{"formula": "amorphous Si3N4, surface groups: 4.3 NH2/nm² + 4.3 NH/nm²", "case": "reaction Hacac → acac* + H* (by O-H scission, opening one of the surface's Si-N bonds; Hacac = acetylacetone (enol)), supercell area of 1.16 nm²", "xc": "ωB97M-V//r2SCAN+rVV10", "remark": "r2SCAN+rVV10 missed its lab check on barriers; its edge-sharing tetrahedra may be unusually reactive; one patch of a glass that a learned potential made; the slab has a lower form", "activation barrier from the adsorbed state [eV]": 0.30, "saddle-point energy relative to the isolated reactants [eV]": -0.46}